Calculated properties

In6 S1 Se3 (space group Pm)
functional: r2SCAN
formation energy per atom: -0.49 eV/atom

infinite-layer barium cuprate
functional: MACE-MPA-0 (machine-learned potential)
formation energy per atom: -1.70 eV/atom

Tl4Bi (space group P-3m1)
functional: PET-OMat-S (machine-learned potential)
formation energy per atom: 0.00 eV/atom

Ba1 Ga2 Te4 (space group P4/nbm)
functional: r2SCAN
formation energy per atom: -0.95 eV/atom